| crystal | case | method | remark | result |
|---|---|---|---|---|
| CH4 on the Al/Sc-terminated (111) surface of Al3Sc at an initial CH3 coverage of 8.6 nm⁻² | 1.16 nm² cell | rev-vdW-DF2 | - | adsorbate C–H bond length 1.10 angstrom |
| SiH3CH3 on Si-terminated PtSi(011) (cell axes b < a < c) pre-covered with 15.8 Si/nm² | 1.58 nm² cell | rev-vdW-DF2 | the search may have missed a lower arrangement of the layer | adsorbate C–H bond length 1.10 angstrom; adsorbate C–Si bond length 1.88 angstrom; r_max(Si–H), adsorbate-internal bonds 1.50 angstrom |